Relaxed structures from a DFT study of Ta on Ni's site at the 1/2⟨110⟩ edge dislocation in Ni (Fm-3m)

They can include metastable forms and reference structures, such as a clean host or a free molecule. Learned potentials proposed many of the starting structures, and made any amorphous part.

The defect in the dipole's cell (Ni743Ta, net moment 474.1 μB), relaxed in RPBE with the first 504 atoms held:
744
Lattice="39.1815 0 0 0.065 24.6281 2.177 0 0 8.7077" pbc="T T T"
Ni 5.108 1.244 0.644
Ni 7.734 1.296 0.631
Ni 10.379 1.299 0.629
Ni 13.014 1.258 0.639
Ni 28.683 6.847 0.636
Ni 23.668 6.92 0.636
Ni 26.174 6.865 0.636
Ni 31.193 6.863 0.636
Ni 33.701 6.915 0.635
Ni 21.172 7.009 0.636
Ni 36.202 7.001 0.634
Ni 18.698 7.128 0.649
Ni 38.684 7.111 0.64
Ni 31.269 0.728 0.726
Ni 33.866 0.796 0.716
Ni 36.464 0.9 0.699
Ni 18.248 1.038 0.679
Ni 39.068 1.021 0.682
Ni 2.495 1.144 0.663
Ni 15.633 1.165 0.658
Ni 1.95 7.242 0.672
Ni 16.267 7.271 0.694
Ni 4.35 7.377 0.751
Ni 13.881 7.39 0.792
Ni 6.726 7.414 0.866
Ni 9.112 7.386 0.933
Ni 11.504 7.396 0.901
Ni 17.029 3.124 1.344
Ni 3.725 3.226 1.322
Ni 14.4 3.247 1.309
Ni 6.372 3.305 1.284
Ni 9.052 3.316 1.261
Ni 11.738 3.307 1.273
Ni 24.807 2.797 1.403
Ni 27.382 2.752 1.409
Ni 29.956 2.751 1.409
Ni 32.53 2.794 1.404
Ni 22.227 2.881 1.39
Ni 35.106 2.874 1.392
Ni 19.637 2.994 1.37
Ni 37.691 2.981 1.375
Ni 1.107 3.103 1.352
Ni 29.931 8.911 1.356
Ni 32.411 8.943 1.363
Ni 34.887 9.013 1.372
Ni 37.35 9.117 1.386
Ni 0.614 9.246 1.412
Ni 17.6 9.268 1.424
Ni 34.765 15.207 1.408
Ni 3.046 9.382 1.454
Ni 15.171 9.404 1.471
Ni 5.475 9.473 1.51
Ni 12.743 9.474 1.529
Ni 37.196 15.342 1.452
Ni 0.458 15.472 1.48
Ni 2.919 15.581 1.495
Ni 5.393 15.655 1.505
Ni 7.874 15.692 1.512
Ni 10.355 15.694 1.513
Ni 12.835 15.663 1.506
Ni 7.901 9.487 1.557
Ni 10.321 9.48 1.565
Ni 7.706 5.32 1.839
Ni 10.4 5.315 1.826
Ni 4.979 5.29 1.928
Ni 13.115 5.297 1.888
Ni 18.449 5.08 2.047
Ni 2.304 5.186 2.016
Ni 15.824 5.208 1.991
Ni 26.131 4.813 2.101
Ni 28.675 4.793 2.104
Ni 31.219 4.811 2.102
Ni 23.583 4.872 2.093
Ni 33.765 4.868 2.095
Ni 21.026 4.964 2.076
Ni 36.318 4.956 2.081
Ni 38.884 5.065 2.058
Ni 33.618 11.035 2.101
Ni 36.073 11.129 2.122
Ni 38.519 11.255 2.146
Ni 6.521 23.87 2.143
Ni 9.123 23.899 2.14
Ni 11.729 23.88 2.143
Ni 1.777 11.389 2.175
Ni 4.22 11.498 2.208
Ni 13.998 11.509 2.219
Ni 6.668 11.551 2.242
Ni 35.863 17.345 2.189
Ni 38.304 17.478 2.225
Ni 1.602 17.592 2.234
Ni 4.101 17.68 2.233
Ni 6.608 17.737 2.232
Ni 11.627 17.743 2.233
Ni 9.118 17.758 2.233
Ni 32.679 23.351 2.227
Ni 35.293 23.446 2.207
Ni 37.903 23.568 2.189
Ni 1.325 23.69 2.171
Ni 3.924 23.797 2.155
Ni 14.329 23.814 2.152
Ni 9.111 11.559 2.261
Ni 11.552 11.55 2.251
Ni 1.19 1.083 2.85
Ni 16.941 1.103 2.846
Ni 3.801 1.199 2.83
Ni 14.324 1.217 2.825
Ni 6.419 1.277 2.813
Ni 9.055 1.302 2.806
Ni 11.7 1.285 2.81
Ni 29.938 6.85 2.813
Ni 24.92 6.888 2.813
Ni 27.428 6.852 2.813
Ni 32.447 6.885 2.813
Ni 22.418 6.961 2.812
Ni 34.953 6.954 2.812
Ni 19.931 7.065 2.817
Ni 37.446 7.053 2.812
Ni 0.732 7.174 2.829
Ni 17.476 7.196 2.843
Ni 34.812 13.142 2.85
Ni 29.968 0.711 2.905
Ni 32.568 0.757 2.899
Ni 35.164 0.845 2.885
Ni 37.765 0.959 2.868
Ni 3.156 7.313 2.882
Ni 15.07 7.342 2.914
Ni 37.253 13.266 2.881
Ni 0.512 13.399 2.909
Ni 2.961 13.516 2.931
Ni 5.305 19.762 2.947
Ni 7.85 19.805 2.942
Ni 10.393 19.809 2.942
Ni 12.938 19.773 2.947
Ni 5.539 7.412 2.986
Ni 12.693 7.405 3.028
Ni 5.42 13.593 2.951
Ni 7.882 13.627 2.967
Ni 10.342 13.628 2.97
Ni 12.802 13.6 2.956
Ni 36.792 19.465 3.01
Ni 0.195 19.583 2.977
Ni 2.755 19.685 2.958
Ni 7.917 7.398 3.088
Ni 10.31 7.385 3.107
Ni 34.149 19.347 3.078
Ni 7.709 3.316 3.446
Ni 10.396 3.313 3.439
Ni 38.988 3.041 3.541
Ni 18.335 3.058 3.535
Ni 2.413 3.166 3.515
Ni 15.718 3.189 3.505
Ni 5.044 3.275 3.48
Ni 13.074 3.287 3.467
Ni 31.171 8.923 3.536
Ni 33.65 8.973 3.544
Ni 28.669 2.746 3.586
Ni 23.518 2.835 3.574
Ni 26.095 2.769 3.584
Ni 31.243 2.767 3.585
Ni 33.817 2.83 3.576
Ni 20.934 2.935 3.558
Ni 36.397 2.925 3.561
Ni 36.121 9.061 3.555
Ni 38.576 9.179 3.574
Ni 1.832 9.315 3.608
Ni 16.385 9.34 3.623
Ni 35.98 15.273 3.609
Ni 38.416 15.409 3.645
Ni 3.975 21.765 3.647
Ni 6.55 21.832 3.638
Ni 11.697 21.841 3.638
Ni 14.274 21.78 3.647
Ni 9.123 21.859 3.636
Ni 4.26 9.437 3.658
Ni 13.957 9.45 3.677
Ni 6.689 9.487 3.714
Ni 9.111 9.482 3.743
Ni 11.531 9.481 3.729
Ni 1.686 15.53 3.666
Ni 4.155 15.623 3.677
Ni 6.633 15.678 3.686
Ni 9.115 15.697 3.69
Ni 11.595 15.683 3.687
Ni 35.373 21.423 3.711
Ni 37.983 21.548 3.684
Ni 1.394 21.666 3.663
Ni 9.055 5.318 4.001
Ni 11.751 5.312 4.023
Ni 6.346 5.315 4.052
Ni 14.48 5.262 4.12
Ni 19.742 5.019 4.241
Ni 37.598 5.008 4.248
Ni 0.997 5.125 4.218
Ni 17.145 5.144 4.201
Ni 3.63 5.245 4.156
Ni 24.858 4.838 4.275
Ni 27.404 4.798 4.28
Ni 29.947 4.797 4.28
Ni 32.491 4.835 4.277
Ni 22.306 4.915 4.263
Ni 35.04 4.909 4.266
Ni 32.387 11.005 4.269
Ni 34.847 11.077 4.288
Ni 37.297 11.19 4.31
Ni 0.557 11.322 4.337
Ni 34.66 17.274 4.329
Ni 2.625 23.747 4.339
Ni 5.222 23.839 4.325
Ni 15.63 23.765 4.337
Ni 7.821 23.89 4.318
Ni 10.426 23.895 4.318
Ni 13.029 23.852 4.323
Ni 2.998 11.449 4.368
Ni 5.444 11.532 4.402
Ni 12.774 11.536 4.413
Ni 15.22 11.467 4.377
Ni 7.89 11.559 4.431
Ni 10.331 11.557 4.436
Ni 37.078 17.414 4.389
Ni 0.359 17.538 4.409
Ni 2.849 17.64 4.411
Ni 5.354 17.713 4.409
Ni 12.881 17.723 4.41
Ni 7.863 17.752 4.409
Ni 10.373 17.755 4.41
Ni 33.986 23.393 4.394
Ni 36.598 23.506 4.375
Ni 39.206 23.63 4.357
Ni 18.248 1.038 5.032
Ni 39.068 1.021 5.036
Ni 2.495 1.144 5.017
Ni 5.109 1.244 4.998
Ni 15.633 1.165 5.012
Ni 7.734 1.296 4.985
Ni 10.379 1.299 4.983
Ni 13.014 1.258 4.993
Ni 28.683 6.847 4.99
Ni 23.668 6.92 4.989
Ni 26.174 6.865 4.99
Ni 31.193 6.863 4.99
Ni 33.701 6.915 4.989
Ni 21.172 7.009 4.99
Ni 36.202 7.001 4.988
Ni 18.698 7.128 5.003
Ni 38.684 7.111 4.994
Ni 1.95 7.242 5.026
Ni 16.267 7.271 5.048
Ni 33.589 13.097 5.01
Ni 36.033 13.2 5.043
Ni 31.269 0.728 5.08
Ni 33.866 0.796 5.069
Ni 36.464 0.9 5.053
Ni 4.35 7.376 5.105
Ni 13.881 7.39 5.146
Ni 38.473 13.333 5.073
Ni 1.735 13.461 5.097
Ni 4.189 13.56 5.118
Ni 6.651 13.615 5.137
Ni 9.112 13.63 5.148
Ni 11.572 13.618 5.142
Ni 14.032 13.571 5.123
Ni 1.477 19.636 5.143
Ni 4.031 19.727 5.128
Ni 6.578 19.788 5.12
Ni 9.122 19.812 5.119
Ni 11.665 19.796 5.121
Ni 6.726 7.414 5.22
Ni 35.48 19.403 5.214
Ni 38.089 19.525 5.168
Ni 9.112 7.386 5.287
Ni 11.504 7.395 5.255
Ni 6.372 3.305 5.638
Ni 9.051 3.316 5.615
Ni 11.738 3.307 5.626
Ni 22.227 2.881 5.744
Ni 35.106 2.874 5.746
Ni 19.637 2.994 5.724
Ni 37.691 2.981 5.728
Ni 1.107 3.103 5.706
Ni 17.029 3.124 5.698
Ni 3.725 3.226 5.675
Ni 14.4 3.247 5.663
Ni 29.931 8.911 5.71
Ni 32.411 8.943 5.716
Ni 34.887 9.013 5.726
Ni 37.35 9.117 5.739
Ni 24.807 2.797 5.757
Ni 27.382 2.752 5.762
Ni 29.956 2.751 5.763
Ni 32.53 2.794 5.758
Ni 0.614 9.246 5.765
Ni 17.6 9.268 5.778
Ni 3.046 9.382 5.808
Ni 15.171 9.404 5.825
Ni 34.765 15.207 5.761
Ni 37.196 15.342 5.806
Ni 0.458 15.472 5.834
Ni 2.919 15.581 5.849
Ni 0.1 21.609 5.85
Ni 2.686 21.719 5.832
Ni 5.263 21.803 5.819
Ni 12.985 21.815 5.818
Ni 7.837 21.851 5.813
Ni 10.41 21.855 5.814
Ni 5.475 9.473 5.864
Ni 7.901 9.487 5.911
Ni 10.321 9.48 5.919
Ni 12.743 9.474 5.883
Ni 5.393 15.655 5.858
Ni 7.874 15.692 5.866
Ni 10.355 15.694 5.867
Ni 12.835 15.663 5.86
Ni 34.06 21.365 5.905
Ni 36.681 21.485 5.874
Ni 7.706 5.32 6.193
Ni 10.4 5.315 6.18
Ni 13.115 5.297 6.241
Ni 15.824 5.208 6.345
Ni 4.98 5.29 6.282
Ni 23.583 4.872 6.447
Ni 33.765 4.868 6.449
Ni 21.026 4.964 6.43
Ni 36.318 4.956 6.435
Ni 18.449 5.08 6.401
Ni 38.884 5.065 6.412
Ni 2.304 5.186 6.37
Ni 26.131 4.813 6.455
Ni 28.675 4.793 6.458
Ni 31.219 4.811 6.456
Ni 33.618 11.035 6.455
Ni 36.073 11.129 6.476
Ni 38.519 11.255 6.5
Ni 1.777 11.389 6.529
Ni 35.863 17.345 6.543
Ni 37.903 23.568 6.542
Ni 1.325 23.69 6.525
Ni 3.924 23.797 6.508
Ni 14.329 23.814 6.506
Ni 6.521 23.87 6.497
Ni 9.123 23.899 6.494
Ni 11.729 23.88 6.496
Ni 4.22 11.498 6.562
Ni 13.998 11.509 6.572
Ni 6.668 11.551 6.596
Ni 9.111 11.559 6.614
Ni 11.552 11.55 6.605
Ni 38.304 17.478 6.579
Ni 1.602 17.592 6.588
Ni 4.101 17.68 6.587
Ni 6.608 17.737 6.586
Ni 11.627 17.743 6.587
Ni 9.118 17.758 6.587
Ni 32.679 23.351 6.581
Ni 35.293 23.446 6.561
Ni 35.164 0.845 7.239
Ni 37.765 0.959 7.222
Ni 1.19 1.083 7.204
Ni 16.941 1.103 7.2
Ni 3.801 1.199 7.184
Ni 14.324 1.217 7.179
Ni 6.419 1.277 7.167
Ni 9.056 1.302 7.16
Ni 11.699 1.285 7.164
Ni 29.938 6.85 7.167
Ni 24.92 6.888 7.167
Ni 27.428 6.852 7.167
Ni 32.447 6.885 7.167
Ni 22.418 6.961 7.166
Ni 34.953 6.954 7.166
Ni 19.931 7.065 7.171
Ni 37.446 7.053 7.167
Ni 0.732 7.174 7.183
Ni 17.476 7.196 7.197
Ni 3.156 7.313 7.236
Ni 34.812 13.142 7.204
Ni 37.253 13.266 7.235
Ni 29.968 0.711 7.259
Ni 32.568 0.757 7.253
Ni 15.07 7.342 7.268
Ni 5.539 7.412 7.34
Ni 0.512 13.399 7.263
Ni 2.961 13.516 7.285
Ni 5.42 13.593 7.305
Ni 7.882 13.627 7.321
Ni 10.342 13.628 7.324
Ni 12.802 13.6 7.31
Ni 0.195 19.583 7.331
Ni 2.755 19.685 7.312
Ni 5.305 19.762 7.3
Ni 7.85 19.805 7.296
Ni 10.393 19.809 7.296
Ni 12.938 19.773 7.301
Ni 7.917 7.398 7.442
Ni 12.694 7.405 7.382
Ni 34.149 19.347 7.432
Ni 36.792 19.465 7.364
Ni 10.31 7.385 7.461
Ni 5.044 3.275 7.834
Ni 7.709 3.316 7.8
Ni 10.396 3.314 7.793
Ni 13.074 3.287 7.821
Ni 28.669 2.746 7.94
Ni 23.518 2.835 7.928
Ni 26.095 2.769 7.938
Ni 31.243 2.767 7.939
Ni 33.817 2.83 7.93
Ni 20.934 2.935 7.912
Ni 36.397 2.925 7.915
Ni 38.988 3.041 7.895
Ni 18.335 3.058 7.889
Ni 2.413 3.167 7.869
Ni 15.718 3.19 7.859
Ni 31.171 8.923 7.89
Ni 33.65 8.973 7.898
Ni 36.121 9.061 7.909
Ni 38.576 9.179 7.928
Ni 1.832 9.315 7.962
Ni 16.385 9.34 7.977
Ni 4.26 9.437 8.012
Ni 13.957 9.45 8.031
Ni 35.98 15.273 7.963
Ni 38.416 15.409 7.999
Ni 1.686 15.53 8.02
Ni 4.155 15.623 8.031
Ni 6.633 15.678 8.04
Ni 9.115 15.697 8.045
Ni 11.595 15.683 8.042
Ni 37.984 21.548 8.038
Ni 1.394 21.666 8.017
Ni 3.975 21.765 8.001
Ni 6.55 21.832 7.992
Ni 11.697 21.841 7.992
Ni 14.274 21.78 8.001
Ni 9.123 21.859 7.99
Ni 6.689 9.487 8.068
Ni 9.111 9.482 8.098
Ni 11.531 9.481 8.083
Ni 35.373 21.423 8.065
Ni 6.346 5.315 8.406
Ni 9.054 5.318 8.355
Ni 11.751 5.312 8.377
Ni 3.63 5.245 8.51
Ni 14.48 5.262 8.474
Ni 24.858 4.838 8.629
Ni 27.404 4.798 8.634
Ni 29.947 4.797 8.635
Ni 32.491 4.835 8.631
Ni 22.306 4.915 8.617
Ni 35.04 4.909 8.62
Ni 19.742 5.019 8.595
Ni 37.598 5.008 8.602
Ni 0.997 5.125 8.572
Ni 17.145 5.144 8.556
Ni 32.387 11.005 8.623
Ni 34.847 11.077 8.642
Ni 37.297 11.19 8.664
Ni 0.557 11.322 8.691
Ni 2.998 11.449 8.722
Ni 15.22 11.467 8.731
Ni 34.66 17.274 8.683
Ni 37.078 17.414 8.743
Ni 33.986 23.393 8.749
Ni 36.598 23.506 8.729
Ni 39.206 23.63 8.711
Ni 2.625 23.747 8.694
Ni 5.222 23.839 8.679
Ni 15.63 23.765 8.691
Ni 7.821 23.89 8.672
Ni 10.426 23.895 8.672
Ni 13.029 23.852 8.677
Ni 5.444 11.532 8.757
Ni 12.774 11.536 8.767
Ni 7.89 11.559 8.785
Ni 10.331 11.557 8.79
Ni 0.359 17.538 8.763
Ni 2.85 17.64 8.765
Ni 5.354 17.713 8.763
Ni 12.881 17.723 8.764
Ni 7.863 17.752 8.763
Ni 10.373 17.755 8.764
Ni 33.589 13.097 9.364
Ni 36.033 13.2 9.397
Ni 38.473 13.333 9.427
Ni 1.735 13.461 9.452
Ni 4.189 13.56 9.472
Ni 6.651 13.615 9.491
Ni 9.112 13.63 9.502
Ni 11.572 13.618 9.496
Ni 14.032 13.571 9.477
Ni 38.089 19.525 9.522
Ni 1.477 19.636 9.497
Ni 4.031 19.727 9.482
Ni 6.578 19.788 9.475
Ni 9.121 19.812 9.473
Ni 11.665 19.796 9.475
Ni 35.48 19.403 9.569
Ni 36.681 21.485 10.228
Ni 0.1 21.609 10.204
Ni 2.686 21.719 10.186
Ni 5.263 21.803 10.173
Ni 12.985 21.815 10.173
Ni 7.837 21.851 10.168
Ni 10.41 21.855 10.168
Ni 34.06 21.365 10.259
Ni 26.063 0.737 0.725
Ni 28.669 0.71 0.729
Ni 23.459 0.807 0.714
Ni 20.854 0.914 0.698
Ni 25.078 15.117 1.343
Ni 32.341 15.124 1.349
Ni 24.97 8.944 1.365
Ni 27.45 8.91 1.357
Ni 22.498 9.017 1.376
Ni 20.039 9.127 1.394
Ni 22.621 15.19 1.4
Ni 20.193 15.336 1.446
Ni 17.757 15.483 1.476
Ni 15.302 15.593 1.494
Ni 28.746 17.219 1.934
Ni 26.372 17.183 1.976
Ni 31.111 17.194 1.987
Ni 23.775 11.038 2.106
Ni 26.235 10.985 2.086
Ni 28.695 10.972 2.075
Ni 31.156 10.986 2.083
Ni 21.321 11.132 2.128
Ni 33.474 17.215 2.101
Ta 23.929 17.307 2.094
Ni 18.879 11.27 2.152
Ni 16.441 11.409 2.183
Ni 21.473 17.331 2.185
Ni 19.058 17.489 2.222
Ni 16.612 17.607 2.233
Ni 14.129 17.693 2.233
Ni 27.416 23.321 2.241
Ni 30.054 23.308 2.24
Ni 24.777 23.37 2.227
Ni 22.15 23.465 2.208
Ni 19.539 23.581 2.188
Ni 16.931 23.709 2.17
Ni 27.479 13.045 2.789
Ni 29.92 13.044 2.788
Ni 25.033 13.066 2.818
Ni 32.365 13.066 2.815
Ni 27.365 0.717 2.905
Ni 24.76 0.765 2.897
Ni 22.158 0.856 2.884
Ni 19.551 0.976 2.867
Ni 22.588 13.143 2.854
Ni 20.149 13.275 2.882
Ni 17.708 13.415 2.91
Ni 15.259 13.53 2.934
Ni 20.638 19.481 3.027
Ni 18.046 19.601 2.986
Ni 15.485 19.703 2.961
Ni 26 19.29 3.178
Ni 28.72 19.287 3.219
Ni 31.426 19.287 3.183
Ni 23.298 19.45 3.157
Ni 26.21 8.924 3.538
Ni 28.69 8.907 3.532
Ni 23.733 8.977 3.547
Ni 26.281 15.121 3.499
Ni 28.704 15.121 3.477
Ni 31.125 15.116 3.5
Ni 21.266 9.069 3.561
Ni 18.817 9.196 3.583
Ni 23.851 15.148 3.572
Ni 33.552 15.155 3.557
Ni 21.424 15.281 3.609
Ni 18.986 15.421 3.64
Ni 16.536 15.545 3.663
Ni 14.07 15.633 3.678
Ni 32.739 21.32 3.747
Ni 22.031 21.473 3.725
Ni 19.446 21.565 3.69
Ni 16.855 21.684 3.665
Ni 27.389 21.296 3.782
Ni 30.07 21.288 3.78
Ni 24.734 21.357 3.757
Ni 27.528 17.214 4.127
Ni 29.913 17.211 4.126
Ni 32.287 17.188 4.22
Ni 25.005 11.006 4.272
Ni 27.465 10.978 4.255
Ni 29.925 10.976 4.254
Ni 22.547 11.08 4.294
Ni 20.099 11.202 4.316
Ni 17.66 11.341 4.343
Ni 25.151 17.176 4.262
Ni 22.724 17.302 4.35
Ni 20.309 17.426 4.384
Ni 17.858 17.553 4.409
Ni 15.377 17.655 4.412
Ni 26.097 23.338 4.411
Ni 28.732 23.305 4.418
Ni 31.368 23.322 4.412
Ni 23.461 23.409 4.393
Ni 20.834 23.531 4.382
Ni 18.231 23.648 4.357
Ni 28.699 13.045 4.961
Ni 23.81 13.084 5.026
Ni 26.256 13.055 4.978
Ni 31.142 13.051 4.976
Ni 21.369 13.21 5.045
Ni 26.061 0.735 5.078
Ni 28.667 0.708 5.082
Ni 23.459 0.805 5.067
Ni 20.857 0.91 5.052
Ni 18.928 13.346 5.073
Ni 16.485 13.477 5.099
Ni 14.21 19.742 5.13
Ni 16.764 19.654 5.149
Ni 21.939 19.426 5.246
Ni 19.336 19.541 5.182
Ni 24.666 19.318 5.327
Ni 32.792 19.306 5.309
Ni 27.373 19.29 5.382
Ni 30.069 19.285 5.388
Ni 24.971 8.945 5.719
Ni 27.45 8.912 5.71
Ni 22.498 9.018 5.73
Ni 20.04 9.13 5.747
Ni 25.068 15.124 5.718
Ni 27.493 15.123 5.66
Ni 29.914 15.118 5.66
Ni 32.337 15.126 5.704
Ni 22.636 15.215 5.767
Ni 20.203 15.349 5.801
Ni 17.762 15.485 5.83
Ni 15.305 15.594 5.848
Ni 15.563 21.736 5.832
Ni 26.051 21.311 5.942
Ni 31.409 21.295 5.943
Ni 23.382 21.373 5.9
Ni 20.748 21.503 5.888
Ni 18.149 21.627 5.855
Ni 28.726 21.289 5.962
Ni 28.717 17.22 6.289
Ni 31.1 17.194 6.34
Ni 26.235 10.989 6.439
Ni 28.696 10.974 6.428
Ni 31.157 10.986 6.436
Ni 23.934 17.223 6.444
Ni 26.341 17.205 6.352
Ni 23.775 11.034 6.463
Ni 21.322 11.137 6.48
Ni 18.877 11.268 6.504
Ni 16.44 11.408 6.536
Ni 33.472 17.216 6.455
Ni 21.509 17.348 6.526
Ni 19.534 23.585 6.548
Ni 16.929 23.709 6.525
Ni 19.09 17.49 6.576
Ni 16.622 17.607 6.587
Ni 14.13 17.693 6.587
Ni 27.409 23.314 6.593
Ni 30.052 23.307 6.593
Ni 24.773 23.366 6.573
Ni 22.154 23.455 6.562
Ni 27.48 13.048 7.142
Ni 29.921 13.044 7.141
Ni 22.157 0.856 7.237
Ni 19.553 0.973 7.219
Ni 22.587 13.146 7.21
Ni 25.035 13.069 7.178
Ni 32.366 13.066 7.168
Ni 20.143 13.269 7.234
Ni 27.365 0.717 7.258
Ni 24.76 0.766 7.251
Ni 17.705 13.412 7.262
Ni 15.258 13.529 7.287
Ni 18.05 19.599 7.34
Ni 15.487 19.702 7.314
Ni 20.647 19.473 7.389
Ni 26.036 19.312 7.529
Ni 31.426 19.287 7.536
Ni 23.313 19.357 7.453
Ni 28.722 19.289 7.573
Ni 28.707 15.121 7.831
Ni 26.209 8.923 7.89
Ni 28.69 8.907 7.886
Ni 23.733 8.976 7.901
Ni 21.267 9.068 7.913
Ni 18.817 9.195 7.937
Ni 26.287 15.123 7.858
Ni 31.126 15.116 7.854
Ni 23.854 15.163 7.915
Ni 33.553 15.155 7.91
Ni 21.41 15.262 7.957
Ni 18.98 15.416 7.994
Ni 16.533 15.543 8.016
Ni 14.069 15.633 8.031
Ni 19.452 21.56 8.046
Ni 16.856 21.683 8.02
Ni 27.387 21.301 8.136
Ni 30.07 21.289 8.133
Ni 32.739 21.32 8.101
Ni 22.075 21.427 8.073
Ni 24.71 21.361 8.082
Ni 25.138 17.226 8.537
Ni 27.524 17.213 8.482
Ni 29.913 17.211 8.477
Ni 25.005 11.003 8.626
Ni 27.468 10.971 8.607
Ni 29.927 10.974 8.607
Ni 22.547 11.078 8.647
Ni 32.287 17.188 8.571
Ni 22.709 17.253 8.625
Ni 20.095 11.191 8.667
Ni 17.658 11.339 8.697
Ni 20.304 17.413 8.734
Ni 23.462 23.409 8.748
Ni 20.847 23.515 8.729
Ni 18.233 23.646 8.711
Ni 17.857 17.551 8.759
Ni 15.376 17.654 8.763
Ni 26.09 23.337 8.764
Ni 28.731 23.306 8.771
Ni 31.368 23.322 8.765
Ni 26.266 13.033 9.327
Ni 28.704 13.038 9.314
Ni 31.144 13.049 9.329
Ni 23.81 13.097 9.367
Ni 21.355 13.179 9.393
Ni 18.923 13.341 9.426
Ni 16.483 13.476 9.453
Ni 19.346 19.534 9.536
Ni 14.212 19.742 9.483
Ni 16.767 19.653 9.502
Ni 21.989 19.401 9.599
Ni 24.718 19.395 9.648
Ni 27.387 19.296 9.746
Ni 30.072 19.286 9.741
Ni 32.793 19.305 9.663
Ni 27.506 15.105 10.012
Ni 29.92 15.115 10.013
Ni 20.763 21.491 10.231
Ni 18.153 21.623 10.207
Ni 15.564 21.736 10.186
Ni 26.067 21.332 10.309
Ni 28.732 21.294 10.316
Ni 31.41 21.296 10.297
Ni 23.388 21.398 10.267
